UBiTe (space group P4/nmm), +2% biaxial strain in the (001) plane by PET-OMat-S (machine-learned potential) -> energy relative to the unstrained cell 8.506 meV/atom, mean in-plane stress, positive in tension 2.143 GPa
SrLaPSe (space group R3m) by r2SCAN -> mean electron effective mass 0.39 m_e
OF2 (space group P42/mnm) by vdW-DF-cx -> volume 13.6 Å³/atom
VCrMnGe (space group F-43m), -3.6% uniaxial strain along [110] by PBEsol (remark: doubtful) -> density 8.105 g/cm³, mean distance to the nearest neighbour 2.450 Å, shortest distance from Cr to its first shell of neighbours 2.456 Å, longest distance from Cr to its first shell of neighbours 2.515 Å, mean transverse strain 1.264 %
AuCl3 (space group P21/c), at 8 GPa by r2SCAN+D3(BJ) -> calculated band gap 1.20 eV
Sr2AgAuBi2 (space group P-4m2) by PET-OMat-S (machine-learned potential) -> bulk modulus 42 GPa
Co2Pb5 (space group R-3m) by PBEsol+DMFT -> calculated band gap 0.00 eV
CaSnAs2O8 (space group C2/m) by r2SCAN (remark: doubtful) -> hole mass (harmonic mean over directions) 2.124 m_e
HoSCl (space group Pmmn), -0.75% uniaxial strain along [001] by rev-vdW-DF2 (remark: doubtful) -> energy relative to the unstrained cell 0.233 meV/atom
Sc4Pd2AgIn (space group R-3m), +1% biaxial strain in the (11-20) plane by PET-OMat-S (machine-learned potential) -> volume 20.0 Å³/atom
Ti8AgPdZn2 (space group I4/mmm), +1% uniaxial strain along [001], other dimensions held by HISS -> density of states within about 0.4 eV of the Fermi level 0.390 states/eV per atom
MnSe2 (space group P-3m1), spins parallel by r2SCAN+rVV10 -> calculated band gap 0.00 eV
SrPtZn4 (space group P-6m2) by LDA (remark: doubtful: it includes the strain energy of another functional's geometry) -> formation energy -0.39 eV/atom
Zr4NbCN4 (space group R3m), +3.6% biaxial strain in the (0001) plane, other dimensions held by r2SCAN -> mean distance to the nearest neighbour 2.327 Å, shortest distance from Zr to its first shell of neighbours 2.309 Å, longest distance from Zr to its first shell of neighbours 2.395 Å
Y4SnPTe2 (space group Imma), C2/m order with 62% unlike pairs by HSEsol -> density of states within about 0.4 eV of the Fermi level 0.233 states/eV per atom
BaNaBiTe3 (space group P21/m) by PET-MAD-S 1.6 (machine-learned potential) -> formation energy -1.07 eV/atom
VMo3 (space group Fm-3m) by PBEsol -> formation energy -0.10 eV/atom
NbPt3 (space group Pmmn), +1% biaxial strain in the (100) plane, other dimensions held by TM -> density of states within about 0.2 eV of the Fermi level 0.610 states/eV per atom
Al3NiS6 (space group R-3) by r2SCAN -> volume 17.2 Å³/atom
LaRhAuGa2 (space group P4/nmm) by PBEsol -> volume 19.4 Å³/atom
GeAs2Te4 (space group R-3m), +1% biaxial strain in the (0001) plane by rev-vdW-DF2 (remark: doubtful: the gap is so narrow that the bands may be crossed or inverted) -> calculated band gap 0.08 eV
C14H18Cu2Cl4N2 (space group C2/m), on the lattice of C14H18Au2Cl4N2 by HSE06+D3 -> calculated band gap 1.49 eV
SrC6 (space group Pm-3m) by r2SCAN -> formation energy 1.93 eV/atom
Cr6CoAl (space group P4/mmm) by PBEsol+DMFT -> calculated band gap 0.00 eV